DFT results

optB86b-vdW predicts that a 5-layer stack of WS2 in AbA CaC BcB CaC AbA stacking (sites lettered from the bottom, anions in capitals) (remark: not checked against measurements) has a lattice constant set equal to that of the freestanding monolayer of 3.168 Å, an interlayer binding energy E<sub>b</sub> per interface of 25.10 meV/Å², an electrostatic potential difference (vacuum above minus vacuum below) of 0.0 mV and a vertical 2D polarization (up is positive) of 0.000 pC/m.

r2SCAN+rVV10 predicts that a 4-layer stack of BN in Ab Bc Cb Bc stacking (sites lettered from the bottom, anions in capitals) has a lattice constant set equal to that of the freestanding monolayer of 2.498 Å.